{"compound": "Ag2CuCoO4", "space_group": "P2/m", "system": "(11-1) surface", "method": "r2SCAN meta-GGA", "surface energy [J/m2]": 0.94}
{"compound": "ZnNd2BaO5(112) slab", "space_group": "I4/mcm", "system": "another cut of the same face", "method": "r2SCAN meta-GGA", "remark": "may be polar", "surface energy [J/m2]": 1.50}